Computed values

PET-OMAD-S (machine-learned potential) run on Ga4Al3InAs4Sb4 in Cm, no. 8 finished: atomic volume = 26.9 Å³ per atom
mBEEF run on lithium indium selenide (LiInSe2) in R-3m, no. 166, (10-10) face, t_film = 9.0 Å (remark: doubtful: it includes the strain energy of another functional's geometry) finished: surface formation energy = 0.76 J m⁻²
DFT-HSE06 run on Pd2SeS3 in Pc, no. 7, free-standing 2D crystal, layer number N = 1 finished: ionisation energy = 6.02 eV
DFT-PBEsol run on strontium titanium vanadium oxide (SrTiVO5) in C2/c, no. 15, neutral Ti(V), 32-site supercell (remark: doubtful: differences from other cells or methods may come from unequal k-meshes, smearings or other settings) finished: largest local magnetic moment (spin contribution) = 0.504 Bohr magnetons
DFT-r2SCAN run on intermetallic TiNi7 in P-6m2, no. 187, neutral V(Ni) (site 2 of 3), 24-site supercell (remark: doubtful) finished: net spin magnetic moment per cell = 6.952 Bohr magnetons
HSE12s run on Ti3Pd5 in P4/mmm, Be substituting for Pd (next to 2 Pd and 8 Ti), 20% Be finished: density of states within about 0.4 eV of the Fermi energy = 0.381 states/eV per atom
TASK run on beryllium selenide (BeSe), As(Se) in a sheet, x_As = 12.5% finished: theoretical maximum gap around the Fermi energy = 3.638 eV, theoretical electronic gap between occupied and empty levels = 0.000 eV
r2SCAN+D3(BJ)-ATM run on mercury zinc telluride (HgZn4Te5) in I-4m2, no. 119, neutral V(Zn) (site 1 of 2), 30-site supercell (remark: doubtful: the moment doesn't fit the electron count, so bands are partly filled on this k-mesh) finished: net spin magnetic moment per cell = 1.182 Bohr magnetons, largest local magnetic moment (spin contribution) = 0.110 Bohr magnetons
r2SCAN+rVV10 run on ruthenium palladium platinum oxide (RuPdPtO6) in P312, no. 149 finished: density of states within about 0.4 eV of the Fermi energy = 0.331 states/eV per atom, spin polarization P close to the Fermi level = -94.28 %, largest local magnetic moment (spin contribution) = 1.248 Bohr magnetons, mixing energy relative to RuPd2O6 and RuPt2O6 in the P-31m structure = -2.858 meV atom⁻¹
DFT-HSE06 run on L12 Fe3Ga in Pm-3m, no. 221, (311) face, t_film = 5.4 Å finished: density of states within about 0.2 eV of the Fermi energy = 0.298 states/eV per atom, spin polarization P close to the Fermi level = -24.46 %, largest local magnetic moment (spin contribution) = 3.255 Bohr magnetons
r2SCAN+SOC run on Cd2ZnSeTe2 in Cmc21 (remark: doubtful: it includes the strain energy of another functional's geometry) finished: ΔEf = -0.62 eV/atom
HISS run on titanium palladium nitride (Ti2PdN) in R-3m, no. 166, (11-20) face, t_film = 7.3 Å finished: theoretical bandgap = 0.00 eV
DFT-PBEsol run on Sc2S in P63/mmc finished: ΔEf = -1.24 eV/atom
DFT-PBEsol run on Pb5SSe3Te in I4mm, (100) surface, 8.7 Å film finished: surface formation energy = 0.31 J m⁻²
BEEF-vdW run on PdSn, (110) film, about 10 Å thick, with Pb for the outermost Sn finished: WF = 4.34 eV
DFT-HSE06 run on Cr4AgZnTe2Se6 in R3m, no. 160 (remark: doubtful: it includes the strain energy of another functional's geometry) finished: mixing energy relative to Cr4AgZnTe8 and Cr4AgZnSe8 in the F-43m structure = 15.73 meV atom⁻¹
SOGGA11 run on intermetallic SrCa2Ni9 in R-3m, no. 166 (remark: doubtful: it includes the strain energy of another functional's geometry) finished: mixing energy relative to CaNi3 and SrNi3 in the R-3m structure = -3.811 meV atom⁻¹
DFT-r2SCAN run on intermetallic Pd2Au8Al in C2/m, no. 12, (100) face, t_film = 6.9 Å finished: average distance from each atom to its closest neighbor = 2.691 angstrom, geometric slab thickness excluding atomic radii = 5.566 angstrom, smallest interatomic separation = 2.617 angstrom
DFT-HSE06 run on ZnIn2TiO6 in R3, neutral O interstitial, 40-atom cell, from the pure elements finished: defect formation enthalpy ΔHf = 1.71 eV
DFT-r2SCAN run on hafnium lead carbide (Hf2PbC) in P63/mmc, no. 194, (11-20) face, t_film = 8.3 Å finished: WF = 3.73 eV
DFT-r2SCAN run on SrAu2ZnSn in I-4m2, neutral Sn vacancy, 25-atom cell, from the pure elements finished: defect formation enthalpy ΔHf = 1.28 eV
DFT-PBEsol run on Ti2MnIr2CuGa2 in P-4m2, Zn substituting for Ga, 1 in 8 finished: density of states within about 0.4 eV of the Fermi energy = 0.422 states/eV per atom
DFT-r2SCAN run on potassium gold iodide (KAuI4) in P21/c, no. 14, (001) face, t_film = 20.3 Å finished: ionisation energy = 5.72 eV
DFT (LDA) run on CsMg2Zn2As3 in P-4m2, neutral As vacancy (4-fold site), 32-atom cell (remark: doubtful) finished: net spin magnetic moment per cell = 0.332 Bohr magnetons, largest local magnetic moment (spin contribution) = 0.086 Bohr magnetons